Simulation summary

At the HSE03+SOC level, CHfN2Ti3 [#44] shows a computed electronic band gap of 0.0 eV.
At the WC level, C3GeSi4 [#215] (under 16 GPa) shows a DOS within ~0.2 eV of EF of 0.168 states/eV per atom.